{"compound": "AlH2Br adsorbed on Mo(110)", "method": "RPBE//rev-vdW-DF2", "remark": "the same calculation in rev-vdW-DF2 missed its lab check; some starts fell apart, so it may be short-lived", "adsorption energy ΔE_ads (exothermic negative) [eV]": -2.59, "ΔE_f (vs. Al(s), HBr(g), H2(g)) [eV]": -2.80}
{"compound": "noncentrosymmetric orthorhombic Pca2₁ polymorph of HfO2", "system": "film orientation (101), biaxial strain ε = 0%", "method": "r2SCAN meta-GGA", "remark": "not checked against measurements", "computed band gap E_g [eV]": 4.98}
{"compound": "L10 PdZn", "space_group": "P4/mmm, #123", "system": "(110)-oriented single crystal, current direction [001], completely diffuse boundary scattering at the surfaces", "method": "r²SCAN + a Boltzmann size-effect model", "remark": "not checked against measurements; its bulk resistivity comes from a calculation that missed its lab check", "resistivity of a 5 nm wide square wire at 295 K [micro-ohm cm]": 17.2, "resistivity of a 10 nm wide square wire at 295 K [micro-ohm cm]": 10.1, "resistivity of a 20 nm wide square wire at 295 K [micro-ohm cm]": 6.37}
{"compound": "amorphous In-Ga-Zn-O (In:Ga:Zn = 2:1:1)", "system": "O atom (of a hydroxyl; neighbours In at 2.07 Å (which has 5 O), Zn at 2.15 Å (4 O); H at 0.976 Å; 0.98 Å from the defect) at an O vacancy holding two H (charge +2; as one H on metal and a hydroxyl; the missing O was bonded to 2 In and 2 Zn; nearest metals Zn at 1.9 Å, In at 2.2 Å, In at 2.2 Å, Zn at 2.6 Å and Zn at 3.5 Å)", "method": "r²SCAN ΔSCF", "remark": "a learned potential made the glass; without the cell's charged background, about 0.2 eV higher per unit of positive charge", "O 1s BE shift vs. mean O BE of the defect-free film [eV]": 1.20}
{"compound": "P42/mnm phase of SnO2 in which bismuth substitutes for 2.08% of the tin atoms (5.7×10²⁰ dopants per cm³)", "system": "without spin-orbit coupling, periodic arrangement of neutral dopant atoms, undoped bulk r2SCAN cell dimensions", "method": "r2SCAN meta-GGA", "remark": "not checked against measurements; its carriers are neither clearly free nor bound", "computed mean energy of the in-gap dopant band (majority spin, VBM = 0) [eV]": 1.37, "computed bottom of the majority-spin impurity band in the band gap, measured from the valence band maximum [eV]": 1.15, "computed upper edge of the majority-spin impurity band in the gap, measured from the valence band maximum [eV]": 1.41, "filling fraction of the dopant-induced majority-spin band in the gap [%]": 97, "Bi site-projected character of the majority-spin impurity band (IB) within the bandgap [%]": 29, "contribution of the atoms neighboring Bi to the majority-spin in-gap impurity band [%]": 46}
{"compound": "P-4m2 phase of Si3Ge in which tin substitutes for 4.17% of the silicon atoms (1.5×10²¹ dopants per cm³)", "system": "ordered alloy, periodic array of neutral dopants, site beside 2 Si and 2 Ge, at the undoped r2SCAN lattice, site symmetry mm2, no spin-orbit coupling", "method": "r2SCAN meta-GGA", "remark": "not checked against measurements; another form is close in energy, and other methods may prefer it", "number of free carriers each dopant contributes to the host bands": 0.00}
{"compound": "ligand-exchange pathway from MoO2Br2 + Al(C2H5)3 to MoO2(C2H5)Br + Al(C2H5)2Br in the gas phase", "method": "PBE0-D3(BJ)//ωB97X-D3(BJ)", "remark": "not checked against measurements", "H(products) − H(reactants) at 298 K [kJ/mol]": -61.1}
{"compound": "cubic In2O3", "system": "oxygen self-interstitial, net spin moment: 1 μB for charge +1, 0 μB for charge 0", "method": "r2SCAN meta-GGA", "remark": "the host also self-traps holes; such energies were too low in their lab check", "vertical photoionisation energy for hole release from charge state +1 [eV]": 1.43}
{"compound": "β-Si3N4", "space_group": "P63/m, #176", "system": "pair made of antisite silicon on the nitrogen sublattice and a nitrogen-site vacancy, charge +1, spin 1/2, on the N site with 3 Si at a mean 1.73 Å and the N site with 3 Si at a mean 1.74 Å, about C1 symmetry, nucleus: N with 3 Si at 1.74 to 1.79 Å, 4.32 Å from the atom with the most spin", "method": "PBEsol on HSE06 geometries", "¹⁴N isotropic hyperfine coupling constant [MHz]": 20.1, "¹⁴N anisotropic hyperfine constant b (A∥ = a + 2b) [MHz]": 2.05, "¹⁴N NQCC [MHz]": -2.19, "spin-up minus spin-down electron count in the atom's Voronoi cell [electrons]": 0.043}
{"compound": "oxidative addition Co(CO)2(NO)(g) + H2O(g) → CoH(OH)(CO)2(NO)(g)", "method": "ωB97X-D3(BJ)", "remark": "spin-contaminated", "oxygen–hydrogen distance across the broken bond in the product [Å]": 2.33, "residual O···H Mayer bond order in the product after cleavage of that bond": 0.03, "length of the newly formed Co–O bond in the product [Å]": 1.82, "Mayer bond order of the new Co-O bond in the product": 1.01, "length of the newly formed Co–H bond in the product [Å]": 1.47, "Mayer bond order of the new Co-H bond in the product": 0.80}
{"compound": "one Ne atom on free-standing graphene with a six-atom hole (one ring)", "method": "RPBE-D3(0) on r²SCAN+rVV10 geometries", "remark": "r2SCAN+rVV10 missed its lab check on the few such cases measured; partly strain, at r2SCAN+rVV10's lattice constant", "permeation TS energy (gas-phase reference) [eV]": 0.173, "penetration barrier relative to the physisorption minimum [eV]": 0.218}
{"compound": "F_O in amorphous In-Ga oxide (In:Ga = 1:2)", "system": "on a threefold-coordinated O site with Ga neighbors at 1.88, 1.91 and 1.95 Å in the pristine host", "method": "DD-PBE0", "remark": "a learned potential made the glass; not checked against measurements; one site in one model", "energy of reaction of ½F2 with the oxygen vacancy of charge 0 to give a filled site of charge +1 (Fermi level at the bottom of the conduction band, negative if energetically favourable) [eV]": -4.32, "energy of reaction of ½F2 with the oxygen vacancy of charge +2 to give a filled site of charge +1 (Fermi level at the bottom of the conduction band, negative if energetically favourable) [eV]": -5.27}
{"compound": "InGaZnO4 (amorphous, low density, 5.53 g/cm³)", "system": "O atom (bonded to 2 In, 1 Ga and 1 Zn; 3.00 Å from the defect) at interstitial H (charge +1; as a hydroxyl; nearest metals Ga at 2.4 Å, Ga at 2.6 Å, Zn at 2.6 Å, Zn at 2.9 Å and Ga at 3.0 Å)", "method": "LAK on r²SCAN geometries", "remark": "such values missed their lab check; a learned potential made the glass", "¹⁷O C_Q [MHz]": -1.04}
{"compound": "thermal ALD of TaSi2 on Si-terminated TaSi2(10-12) from TaCp(CO)4, then SiHCl3, then H2", "system": "doses: 10 Pa for 2 s then 100 Pa for 10 s then 100 Pa for 10 s, with 5 s purges", "method": "a mean-field microkinetic model on r²SCAN+rVV10//rev-vdW-DF2 (worse than guessing on published processes)", "remark": "this model missed its lab check; the model has no sink for the precursor's carbon, so any that stays limits growth; saturation is unsure, as dense layers rebuild the surface; no growth of TaSi2, with solid TaC favoured; that may be false, as this functional puts deposition too far uphill; not yet steady", "net Si deposition per ALD cycle at 200 °C [atoms/nm²]": -0.079, "net Ta deposition per ALD cycle at 200 °C [atoms/nm²]": 0.00}
{"compound": "gaseous NH2I", "system": "name: iodoamine", "method": "ωB97M-V//ωB97X-D3(BJ)", "remark": "not checked against measurements", "adiabatic IE [eV]": 8.90, "E(neutral) − E(anion) with both at the neutral equilibrium geometry [eV]": -0.02, "EA (adiabatic, anion made up of loosely associated fragments) [eV]": 1.51, "vertical detachment energy of the anion (weakly bound fragments) [eV]": 3.30}
{"compound": "adsorbed atomic O on substrate-free monolayer WSe2", "system": "0.66/nm² coverage", "method": "rev-vdW-DF2//r²SCAN+rVV10", "remark": "not checked against measurements", "adsorbate binding energy E_b (more negative = stronger binding) [eV]": -3.51, "E_ad referenced to 0.5 O2 [eV]": -0.42}
{"compound": "MgCu2-type Al2Lu", "system": "structure optimized with r2SCAN", "method": "r²SCAN + Boltzmann transport with a constant mean free path", "remark": "this method missed its lab check", "295 K Hall concentration (unsigned, from the mean Hall coefficient) [×10²² cm⁻³]": 2.13, "Hall mobility at 295 K normalized to a 1 nm mean free path [cm²/Vs]": 2.08}
{"compound": "H atom at the Mo/Ta coincidence interface with Mo(110) ∥ bcc Ta(110)", "system": "areal solute density 1/0.63 nm⁻², commensurate 9:8 surface cells, θ = 19.5°, ε(Ta) = 1.1%, 1.1%", "method": "r2SCAN meta-GGA", "remark": "this method missed its lab check; an idealized interface, with no sites tried inside the Ta; an atom of the conductor has entered the other material", "Rice-Wang change in work of separation per solute atom, solute on the Ta fracture surface (negative if embrittling) [eV]": -1.03, "solute-induced change in work of separation, with the solute on the Ta side after fracture [J/m2]": -0.26}
{"compound": "Ga substituting for one Si atom at a depth of 4.5 Å in Si-terminated IrSi(011)", "system": "lattice constants ordered b < a < c", "method": "BEEF-vdW on rescaled rev-vdW-DF2 geometries", "remark": "the same calculation in rev-vdW-DF2 missed its lab check on pure metals", "E_subst for Ga replacing Si, with μ(Ga) = E(GaH3, gas) − (3/2)E(H2, gas) and μ(Si) = E(solid Si) per atom [eV]": -0.40}
{"compound": "bilayer of α-In2Se3 (fourfold side down) with its upper layer shifted 5/12 of the cell's long diagonal from AbBcA AbBcA stacking", "system": "sites lettered from the bottom, anions in capitals, AbBcA BcCaB is at 1/3", "method": "r²SCAN+rVV10", "remark": "not checked against measurements; rough, as the gap is nearly or fully closed; a layer's own planes slip at some shifts, so it may keep its form only by symmetry", "energy relative to AbBcA BcCaB stacking [meV per unit cell]": 11.25, "interlayer separation measured between the facing planes of atoms [Å]": 3.135, "electrostatic potential jump from the vacuum below to the vacuum above [mV]": -2493.9}
{"compound": "the reaction Rh(cod)Cp(g) + 35/2 H2(g) → Rh(s) + 13 CH4(g)", "system": "cod: 1,5-cyclooctadiene", "method": "ωB97M(2) with measured sublimation enthalpies", "remark": "the same calculation in ωB97M-V missed its lab check", "Δ_rH(298 K) [eV]": -12.50}
{"compound": "N_O in amorphous In-Ga oxide (In:Ga = 1:5)", "system": "on a threefold-coordinated O site with Ga neighbors at 1.83, 1.95 and 1.95 Å in the pristine host", "method": "r2SCAN meta-GGA", "remark": "a learned potential made the glass; not checked against measurements, and a related check on crystals missed; a single hole may be bound too weakly; one site in one model", "effective correlation energy U [eV]": 0.70}
{"compound": "elementary step CHCHC* → CHC* + CH* on Al-terminated γ-phase TiAl(110)", "method": "RPBE//rev-vdW-DF2", "remark": "not checked against measurements", "surface reaction energy ΔE, each adsorbate in its own cell [eV]": -0.42}
{"compound": "the reaction CH2CH* → CH2* + CH* on Ru(0001)", "method": "rev-vdW-DF2", "transition-state C–C bond length for the bond being broken [Å]": 1.93, "TS imaginary mode frequency with a frozen slab (absolute value) [cm-1]": 478, "net Bader charge on the adsorbate in the activated complex [e]": -0.66, "E_ZPE(TS) − E_ZPE(IS) [eV]": -0.09}